At the r2SCAN+rVV10 level, the (10-10) surface of Hf3Ir2RhAl3 (space group P-62m) (6.2 Å film) shows a surface energy of 2.62 J/m².

According to DFT-LDA, a (110)-oriented monoclinic K2SCl6 surface (space group C2/m) (11.1-Å-thick slab) has an ionization potential of 6.66 eV.